According to r2SCAN meta-GGA, an O atom (of a hydroxyl; neighbours Ga at 1.84 Å (which has 4 O), Zn at 2.00 Å (5 O); H at 1.001 Å; 1.0 Å from the defect) at interstitial H (charge -1; as a hydroxyl; nearest metals Ga at 2.2 Å, In at 2.5 Å, Zn at 2.6 Å, Ga at 2.7 Å and Ga at 2.8 Å) in non-crystalline InGaZnO<sub>4</sub> formed by cooling at 3 kelvin per picosecond (remark: such values missed their lab check; a learned potential made the glass; it may ionize in a larger cell; metals trap two of the electrons, and in HSE06 such forms are almost never as stable as charge +1; includes a lasting rearrangement of the glass) has an electric quadrupole coupling constant C_Q of the O-17 nucleus of 5.97 MHz and an EFG asymmetry parameter η of 0.51.
According to optB86b-vdW, 2L MoS<sub>2</sub> (3R, AbA/BcB) (P<sub>⊥</sub> = 4 GPa, sites bottom → top, anions uppercase) (remark: not checked against measurements) has a VBM relative to the vacuum level above of -5.442 eV and an energy of the conduction band bottom with the top-side vacuum level set to zero of -4.501 eV.
According to r2SCAN+rVV10, InCl3 adsorbed on α-cristobalite SiO2(101) with 4.9 single silanols per nm² (coverage 0.61 per nm², intact) has a shortest In_ads–O_surf bond distance of 2.21 Å, an O-H(surf)···Cl hydrogen bond length (shortest, H···Cl) of 2.25 Å and a largest adsorption-induced change in In-Cl bond length of 0.050 Å.
According to PBEsol on r2SCAN geometries, an interstitial Ba atom in organosilicate glass (SiCOH) with 25% CH<sub>2</sub> bridges (Fermi energy at midgap) (remark: not checked against measurements; the glass is a bond-switching model) has a thermodynamically stable charge state of 2 e.